Computed values

## Hf4N in P-3m1
r²SCAN results
calculated band gap: 0.00 eV

## trigonal Sb8O11 in P3m1
G0W0 with spin-orbit coupling results
calculated band gap: 2.86 eV

## trigonal RhCa36N11Te18 in P321
HSEsol results
calculated band gap: 2.16 eV

## monoclinic TiHfMg2N4 in Cm
r²SCAN results
calculated band gap: 1.31 eV